Simulation summary

Cs2AgPbF6 [Fm-3m] | AM05+U+SOC | density of states N(E) averaged over approximately EF ± 0.2 eV 0.153 states/eV per atom
GaLuSSe2TeZn [P1] | HSE06 | shear sound speed (polycrystalline) 1.433 km/s | Debye temperature (elastic) 157.7 K